{"compound": "one Ru adatom at the A step of Ir(111), the step with a square microfacet", "method": "PBEsol", "remark": "the same calculation in r2SCAN+rVV10 missed its lab check on barriers; functionals disagree on its spin", "E_d on the upper terrace (hop mechanism) [eV]": 0.392, "migration barrier along the step bottom, by hopping [eV]": 1.216, "E_hop for descent over the step (from the upper edge) [eV]": 0.730, "Ehrlich–Schwöbel barrier via hopping (saddle-point energy at the step minus that on the terrace) [eV]": 0.079, "activation energy for step descent via the exchange mechanism, starting at the upper edge [eV]": 0.614, "Schwoebel barrier for exchange at the step edge (descent saddle less terrace saddle) [eV]": -0.037}